First-principles data

Task: estimate the spin-polarised G0W0@r2SCAN (with r2SCAN+U's spin-orbit coupling added) result for orthorhombic V$_{2}$SiO$_{5}$ (space group No. 70) (start: r²SCAN).
Answer: G0W0 quasiparticle band gap including spin-orbit coupling (r2SCAN starting point) 2.06 eV, CBM exchange splitting Δ$_{ex}$ (G₀W₀/r²SCAN + SOC) 0.00 eV and energy of the lowest unoccupied d level above the conduction band minimum (G0W0 on r2SCAN, with SOC) 0.00 eV

Q: What does evGW0 give for ZnGaAlO4 (space group Imma)?
A: The theoretical energy band gap is 6.31 eV.